DFT results

compound, space group, case, method, result, experiment
HfNiSi, "Pnma, #62", -, "PBEsol, harmonic", "lowest optical phonon at Γ (negative if imaginary) by PBEsol 110 cm⁻¹; highest phonon at Γ without the LO shift by PBEsol 405 cm⁻¹; lowest phonon among the waves that double the cell (negative if imaginary) by PBEsol 73 cm⁻¹; most imaginary phonon (negative, or 0 if there is none) by PBEsol 0 cm⁻¹; top of the phonon spectrum by PBEsol 418 cm⁻¹; mean phonon frequency by PBEsol 226 cm⁻¹", -
V2CO, R-3m, -, "PBEsol, harmonic", "lowest optical phonon at Γ (negative if imaginary) by PBEsol 223 cm⁻¹; highest phonon at Γ without the LO shift by PBEsol 787 cm⁻¹; lowest phonon among the waves that double the cell (negative if imaginary) by PBEsol -48 cm⁻¹; most imaginary phonon (negative, or 0 if there is none) by PBEsol -48 cm⁻¹; top of the phonon spectrum by PBEsol 801 cm⁻¹", -
VBO4, "P3121, #152", element: V, "PBEsol, harmonic", "lowest optical phonon at Γ (negative if imaginary) by PBEsol 44 cm⁻¹; highest phonon at Γ without the LO shift by PBEsol 1115 cm⁻¹; lowest phonon among the waves that double the cell (negative if imaginary) by PBEsol 39 cm⁻¹; most imaginary phonon (negative, or 0 if there is none) by PBEsol 0 cm⁻¹; top of the phonon spectrum by PBEsol 1127 cm⁻¹; mean phonon frequency by PBEsol 522 cm⁻¹", -
CsCuZrSe3, Cmcm, -, "PBEsol, harmonic", "lowest optical phonon at Γ (negative if imaginary) by PBEsol 34 cm⁻¹; highest phonon at Γ without the LO shift by PBEsol 233 cm⁻¹; lowest phonon among the waves that double the cell (negative if imaginary) by PBEsol 19 cm⁻¹; most imaginary phonon (negative, or 0 if there is none) by PBEsol 0 cm⁻¹; top of the phonon spectrum by PBEsol 245 cm⁻¹; mean phonon frequency by PBEsol 126 cm⁻¹", -
NaPtIr2O6, "Cmmm, #65", -, "PBEsol, harmonic", "lowest optical phonon at Γ (negative if imaginary) by PBEsol 97 cm⁻¹; highest phonon at Γ without the LO shift by PBEsol 734 cm⁻¹; lowest phonon among the waves that double the cell (negative if imaginary) by PBEsol 50 cm⁻¹; most imaginary phonon (negative, or 0 if there is none) by PBEsol 0 cm⁻¹; top of the phonon spectrum by PBEsol 738 cm⁻¹; mean phonon frequency by PBEsol 376 cm⁻¹", -
TmTe, Fm-3m, element: Te, "PBEsol, harmonic", "lowest optical phonon at Γ (negative if imaginary) by PBEsol 154 cm⁻¹; highest phonon at Γ without the LO shift by PBEsol 154 cm⁻¹; lowest phonon among the waves that double the cell (negative if imaginary) by PBEsol -32 cm⁻¹; most imaginary phonon (negative, or 0 if there is none) by PBEsol -32 cm⁻¹; top of the phonon spectrum by PBEsol 157 cm⁻¹", zone-centre TO phonon 115 cm⁻¹ (IR reflectivity)
CaSm2Ni2, R-3m, element: Ca, "PBEsol, harmonic", "lowest optical phonon at Γ (negative if imaginary) by PBEsol 55 cm⁻¹; highest phonon at Γ without the LO shift by PBEsol 297 cm⁻¹; lowest phonon among the waves that double the cell (negative if imaginary) by PBEsol 17 cm⁻¹; most imaginary phonon (negative, or 0 if there is none) by PBEsol 0 cm⁻¹; top of the phonon spectrum by PBEsol 302 cm⁻¹; mean phonon frequency by PBEsol 128 cm⁻¹", -
ScCo2B2, I4/mmm, -, "PBEsol, harmonic", "lowest optical phonon at Γ (negative if imaginary) by PBEsol 236 cm⁻¹; highest phonon at Γ without the LO shift by PBEsol 593 cm⁻¹; lowest phonon among the waves that double the cell (negative if imaginary) by PBEsol 147 cm⁻¹; most imaginary phonon (negative, or 0 if there is none) by PBEsol 0 cm⁻¹; top of the phonon spectrum by PBEsol 595 cm⁻¹; mean phonon frequency by PBEsol 360 cm⁻¹", -
Re3Ni, "Pm-3m, #221", element: Ni, "PBEsol, harmonic", "lowest optical phonon at Γ (negative if imaginary) by PBEsol 125 cm⁻¹; highest phonon at Γ without the LO shift by PBEsol 213 cm⁻¹; lowest phonon among the waves that double the cell (negative if imaginary) by PBEsol 92 cm⁻¹; most imaginary phonon (negative, or 0 if there is none) by PBEsol 0 cm⁻¹; top of the phonon spectrum by PBEsol 235 cm⁻¹; mean phonon frequency by PBEsol 156 cm⁻¹", -
OsTeSe, "P213, #198", element: Te, "PBEsol, harmonic", "lowest optical phonon at Γ (negative if imaginary) by PBEsol 105 cm⁻¹; highest phonon at Γ without the LO shift by PBEsol 239 cm⁻¹; lowest phonon among the waves that double the cell (negative if imaginary) by PBEsol 71 cm⁻¹; most imaginary phonon (negative, or 0 if there is none) by PBEsol 0 cm⁻¹; top of the phonon spectrum by PBEsol 246 cm⁻¹; mean phonon frequency by PBEsol 177 cm⁻¹", -
Hf2CN, "R-3m, #166", -, "PBEsol, harmonic", "lowest optical phonon at Γ (negative if imaginary) by PBEsol 126 cm⁻¹; highest phonon at Γ without the LO shift by PBEsol 660 cm⁻¹; lowest phonon among the waves that double the cell (negative if imaginary) by PBEsol 89 cm⁻¹; most imaginary phonon (negative, or 0 if there is none) by PBEsol 0 cm⁻¹; top of the phonon spectrum by PBEsol 673 cm⁻¹; mean phonon frequency by PBEsol 346 cm⁻¹", -
rock-salt titanium(IV) carbide, -, -, "PBEsol, harmonic", "lowest optical phonon at Γ (negative if imaginary) by PBEsol 542 cm⁻¹; highest phonon at Γ without the LO shift by PBEsol 542 cm⁻¹; lowest phonon among the waves that double the cell (negative if imaginary) by PBEsol 270 cm⁻¹; most imaginary phonon (negative, or 0 if there is none) by PBEsol 0 cm⁻¹; top of the phonon spectrum by PBEsol 732 cm⁻¹; mean phonon frequency by PBEsol 456 cm⁻¹", -
MgRhIn, P42/mmc, -, "PBEsol, harmonic", "lowest optical phonon at Γ (negative if imaginary) by PBEsol 81 cm⁻¹; highest phonon at Γ without the LO shift by PBEsol 303 cm⁻¹; lowest phonon among the waves that double the cell (negative if imaginary) by PBEsol -20 cm⁻¹; most imaginary phonon (negative, or 0 if there is none) by PBEsol -20 cm⁻¹; top of the phonon spectrum by PBEsol 311 cm⁻¹", -